Simulation summary

Crystal; Space group; Case; Method; Result; experiment
Ta; Fm-3m; -; DFT (PBEsol); "density 16.50 g/cm³; mean distance to the nearest neighbour 2.953 Å; lattice constant a 4.177 Å; shortest distance from Ta to another atom 2.953 Å"; Ta (Im-3m): density 16.6 g/cm³ (bulk)
Ga2AlP3; P3m1, no. 156; +0.5% biaxial strain parallel to (11-20); PBE0@PBE; calculated smallest direct gap 3.239 eV; -